vdW-DF3-opt2 predicts that the (100) surface of AuSnSb2 in Cmmm (8.8 Å film) (remark: doubtful) has a mean density of states in a window of roughly ±0.2 eV centred on E_F of 0.782 states/eV per atom. rev-vdW-DF2 gives the (11-20) surface of HfZrSbAs in P-3m1 (5.8 Å film) a mean density of states in a window of roughly ±0.2 eV centred on E_F of 0.501 states/eV per atom.